Computed values

Formula, Space group, Case, Method, Remark, Result
YSc2InN4, Cccm, -, DFT-PBE, -, theoretical band gap 0.8 eV
Ni3PbS2Sn, "R-3m, rhombohedral", "+3% biaxial strain in the (0001) plane, other dimensions held", PET-MAD-S 1.6 (machine-learned potential), -, "energy relative to the unstrained cell 13.13 meV/atom; mean in-plane stress, positive in tension 3.713 GPa"
Mn2O6TiZr, "R3, rhombohedral", "+1.5% uniaxial strain along [1-100], other dimensions held", PBE+U, -, net moment 0.0 μB per atom
Pb2SeTe, "R-3m, rhombohedral", +0.5% biaxial strain in the (0001) plane, PET-OMat-S (machine-learned potential), -, "energy relative to the unstrained cell 0.226 meV/atom; mean in-plane stress, positive in tension 0.236 GPa"
Si2C3, I-4m2, +2.4% uniaxial strain along [001], GFN1-xTB (tight binding), -, mean electron mass 0.54 electron masses
Au4PO4Br, C2/m, -, DFT-PBE, -, density of states within about 0.2 eV of the Fermi level 0.583 states/eV per atom
AuHgNa, "P-6m2, hexagonal", -, DFT-PBE, -, volume 23 Å³ per atom
Sc2AlN3, I-4m2, -, DFT-PBEsol, -, volume 13 Å³ per atom
AsCr6Si, "Pm-3, cubic", -, MACE-MPA-0 (machine-learned potential), -, bulk modulus 223 GPa
cubic SiSr2, -, -, DFT-PBE, -, bulk modulus 29 GPa
KScRu2O6, P4/mmm, -, MACE-MPA-0 (machine-learned potential), -, lowest optical phonon at the zone centre (negative if imaginary) -227.0 cm⁻¹
Cl4CsLa, "R-3m, rhombohedral", at 4.5 GPa, rSCAN, -, volume 30 Å³ per atom
HfO8Sn3, "Pmmm, orthorhombic", at 1.5 GPa, DFT-PBE, -, theoretical band gap 1.0 eV
GeNb3Si3Ta, "Pm, monoclinic", -, PET-MAD-S 1.6 (machine-learned potential), -, volume 16 Å³ per atom
CaO3Zr, "P3m1, trigonal", -1% biaxial strain in the (0001) plane, rigid-ion Morse (force field), -, "energy relative to the unstrained cell 3.106 meV/atom; mean in-plane stress, positive in tension -3.933 GPa"
SSn, "Fm-3m, cubic", on the lattice of GeS, DFT-r2SCAN, -, mean distance to the nearest neighbour 2.694 Å; mean distance from the Sn site to its 6 nearest neighbours 2.694 Å
Ge2As2Te5, P-3m1, +2.4% biaxial strain in the (0001) plane, HSE03, "doubtful: the step to a band edge, which was taken from another method's bands, may not hold here", theoretical smallest direct gap 0.530 eV
Fe4STe3, "Pmm2, orthorhombic", -, PW91, -, net moment 0.9 μB per atom
Bi2Sb2SeTe5, -, two-dimensional (2D) nanosheet, DFT-HSE06, -, theoretical band gap 1.2 eV
MoTa, "R-3m, rhombohedral", +3% biaxial strain in the (0001) plane, LAK, -, density of states within about 0.2 eV of the Fermi level 0.832 states/eV per atom
Ni2O7Sb3, "Cmc21, orthorhombic", -, DFT-r2SCAN, -, net moment 0.0 μB per atom
HfSe4Zr, -, "two-dimensional (2D) nanosheet, +2.4% biaxial strain in its plane", DFT-PBE, -, "energy relative to the unstrained cell 10.78 meV/atom; mean in-plane stress, positive in tension 1.732 N/m"
CsLuC2O6, C2/c, -2% uniaxial strain along [100], HSE06@PBE, -, theoretical band gap 6.5 eV
Cl6KLiW, "F-43m, cubic", -, WC, -, volume 24 Å³ per atom